DFT results

crystal  symmetry  observed  method  calculated widest gap near the Fermi level [eV]  calculated gap between filled and empty levels [eV]
sodium hexatitanate (Na₂Ti₆O₁₃)  C2/m  band gap 3.5 eV (powder)  B3LYP  4.857  4.857